Calculated properties

r2SCAN shifted to the HSE06 gap gives Ba2AmTaO6 (space group #148) a real part of the refractive index at 589 nm with the electric field perpendicular to c of 2.07 and a n (E ∥ c, λ = 589 nm) of 2.06. HSE06 predicts that BaIrInGe (space group #129) has a calculated electronic band gap of 0.00 eV. r2SCAN+rVV10 predicts that C24H22O4 (space group #2) has an average volume per atom of 8.7 Å³ per atom. r2SCAN predicts that Sc3Cu9Ga2 (space group #71) has a ħω_p (intraband, unscreened) of 4.33 eV, a lowest unscreened intraband plasma energy over electric-field directions of 3.81 eV, a lowest plasmon energy of 13.31 eV, a −ε′/ε″ (633 nm) of 0.86, a solar absorptance of an opaque sample of 33 % and a daylight transmittance of a 10 nm film of 35 %. r2SCAN gives Sc3Ni8Ga4 (space group #225) a L* of 80, a CIE 1976 a* coordinate of 0.00, a b* of 8 and a CIE 1976 a,b chroma of 8. r2SCAN+rVV10 gives Ag2SbTeSe2 (space group #36) an average Ag Bader charge of 0.29 e, an average Sb Bader charge of 0.80 e, an average Te Bader charge of -0.28 e and an average Se Bader charge of -0.56 e. r2SCAN predicts that LaMgZn2Ge2 (space group #164) has a calculated electronic band gap of 0.00 eV. r2SCAN + spin-orbit coupling gives CaYCuTeSe2 (space group #63) an energy separation of the spin-split valence bands of 0.00 meV, a linear spin-splitting coefficient for holes of 0.00 eV Å, a conduction-electron spin splitting of 0.00 meV and a k-linear conduction-band spin-splitting coefficient of 0.00 eV Å.